{"compound": "Ga6SSe5", "space_group": "P3m1", "system": "under uniaxial strain of +2.4% in the [1-100] direction", "method": "HSE06+D3(BJ)", "calculated band gap [eV]": 1.60}
{"compound": "ordered Cd0.75Hg0.25TlCl", "space_group": "I-42m", "method": "vdW-DF3-opt1", "calculated band gap [eV]": 0.00}
{"compound": "As2PbZn", "space_group": "R3m", "method": "hybrid DFT (HSE06)", "calculated band gap [eV]": 0.00}
{"compound": "Pt", "space_group": "Fm-3m", "system": "biaxially strained by +0.75% in the (111) plane", "lab value": "unstrained Pt (Fm-3m): band gap 0 eV (a metal, no gap)", "method": "hybrid DFT (HSE06)", "calculated band gap [eV]": 0.00}